Pd migration along the Σ5 (310)[001] symmetric tilt grain boundary in fcc Rh; r²SCAN (remark: this method missed its lab check); segregation energy relative to the most stable site in bulk Rh (negative = favourable) -0.38 eV